Simulation summary

Within PBE, the (101̄0) facet of wurtzite InAs (14.9 Å film) (remark: doubtful: it includes the strain energy of another functional's geometry) is found to have a surface energy γ of 0.4 J m-2. Experimentally, InAs (F-43m) has a surface energy of 0.43 J/m² (single crystal, (110) face, indentation).
Within PBE+D3(BJ), a 2D sheet of Sb₂Se₃ is found to have an EA of 4.8 eV.
The (100) surface of PbSrNb2O6 (space group I-42m) (5.7 Å film) was studied in PBE, where its surface energy γ equals 0.8 J m-2.
The (0 1 0) facet of GeSi₂N₄ (space group P2₁/m) (5.9 Å film) was studied in LDA (remark: doubtful: it includes the strain energy of another functional's geometry), where its surface energy γ equals 2.8 J m-2.
Within PBE, IrRhO₄ (space group Cmmm) is found to have an incompressibility of 250 GPa.
The (0001) facet of β-Si₃N₄ (7.3 Å film) was studied in vdW-DF (remark: doubtful: it includes the strain energy of another functional's geometry), where its surface energy γ equals 2.8 J m-2. Experimentally, Si3N4 (phase not stated) has a mean surface energy of 1.8 J/m² (powder, clean, not oxidised).
Within PBEsol, the (0 1 0) facet of ordered NbW₀.₅Mo₀.₅ (space group Cmmm) (4.5 Å film) is found to have a work function of 4.6 eV.
Within PBE+D3(BJ), the (112̄0) facet of Ga₂AlB₂P₅ (space group R3m) (3.6 Å film) (remark: doubtful: it includes the strain energy of another functional's geometry) is found to have a surface energy γ of 0.8 J m-2.